First-principles data

When the (001) surface of TiVSi4 in P2/c (4.1 Å film) is calculated with DFT (PBE), the ⟨d_NN⟩ is 2.420 Å, the height difference between the highest and lowest nuclei in the film is 3.113 Å and the smallest interatomic separation is 2.357 Å.
We ran DFT (r2SCAN) on the (100) surface of W2MoGe2Si4 in Fmm2 (9.2 Å film) and found that its ⟨d_NN⟩ is 2.537 Å, its height difference between the highest and lowest nuclei in the film is 7.307 Å and its smallest interatomic separation is 2.494 Å.
When an ultrathin sheet of rhombohedral WSSe in No. 160 (5 layers) is calculated with PBE+D3(BJ), the ⟨d_NN⟩ is 2.452 Å, the thickness t measured between outermost atomic centres is 28.06 Å and the mean interlayer d-spacing is 6.199 Å.
When the (010) surface of Si5C3 in Cm (8.0 Å film) is calculated with DFT (PBEsol), the ⟨d_NN⟩ is 1.812 Å.
When a (110)-oriented surface of half-Heusler TiNiSn in No. 216 (6.2 Å film) is calculated with DFT (PBEsol), the ⟨d_NN⟩ is 2.484 Å, the height difference between the highest and lowest nuclei in the film is 4.441 Å and the smallest interatomic separation is 2.400 Å.
We ran PBE+D3(BJ) on an ultrathin sheet of orthorhombic SrZrTe6 in No. 38 (2 layers) and found that its ⟨d_NN⟩ is 3.065 Å, its thickness t measured between outermost atomic centres is 21.84 Å and its mean interlayer d-spacing is 12.65 Å.
We ran PBE+D3(BJ) on an ultrathin sheet of rhombohedral BiSbTe3 in No. 160 (2 layers) and found that its ⟨d_NN⟩ is 3.051 Å, its thickness t measured between outermost atomic centres is 17.55 Å and its mean interlayer d-spacing is 10.09 Å.
When a film, in (110) orientation, of GaAlN2 (about 8 Å thick ({100} on the underlying cubic axes), with Y for the outermost Al) is calculated with DFT (PBEsol), the ⟨d_NN⟩ is 2.043 Å, the thickness t measured between outermost atomic centres is 7.691 Å and the shortest interatomic distance between a substituted site and the remainder of the film is 2.165 Å.
When a (0001)-oriented surface of hexagonal MnZn3 in No. 194 (6.5 Å film) is calculated with DFT (PBE), the ⟨d_NN⟩ is 2.716 Å, the height difference between the highest and lowest nuclei in the film is 4.587 Å and the smallest interatomic separation is 2.703 Å.
We ran DFT (PBEsol) on a (11-20)-oriented surface of rhombohedral Li2Si in No. 166 (6.5 Å film) and found that its ⟨d_NN⟩ is 2.474 Å, its height difference between the highest and lowest nuclei in the film is 4.379 Å and its smallest interatomic separation is 2.238 Å.
We ran DFT (PBEsol) on a (11-20)-oriented surface of rhombohedral GaAlPSb in No. 160 (8.2 Å film) and found that its ⟨d_NN⟩ is 2.428 Å, its height difference between the highest and lowest nuclei in the film is 7.288 Å and its smallest interatomic separation is 2.341 Å.
When a (110)-oriented surface of tetragonal MgZnO2 in No. 123 (4.3 Å film) is calculated with DFT (PBE), the ⟨d_NN⟩ is 2.127 Å, the height difference between the highest and lowest nuclei in the film is 2.273 Å and the smallest interatomic separation is 2.110 Å.
When the (100) surface of FePdNi2 in I4/mmm (5.4 Å film) is calculated with DFT (PBEsol), the ⟨d_NN⟩ is 2.495 Å, the height difference between the highest and lowest nuclei in the film is 3.748 Å and the smallest interatomic separation is 2.462 Å.
When the (0001) surface of α-quartz SiO2 in P3221 (5.5 Å film) is calculated with DFT (PBEsol), the ⟨d_NN⟩ is 1.576 Å, the height difference between the highest and lowest nuclei in the film is 4.483 Å and the smallest interatomic separation is 1.521 Å.
We ran DFT (PBEsol) on a (11-20)-oriented surface of hexagonal BaPtSb in No. 187 (6.8 Å film) and found that its ⟨d_NN⟩ is 2.867 Å, its height difference between the highest and lowest nuclei in the film is 4.782 Å and its smallest interatomic separation is 2.565 Å.
We ran DFT (PBE) on a (111)-oriented surface of bcc Fe in No. 229 (7.3 Å film) and found that its ⟨d_NN⟩ is 2.396 Å, its height difference between the highest and lowest nuclei in the film is 6.384 Å and its smallest interatomic separation is 2.371 Å.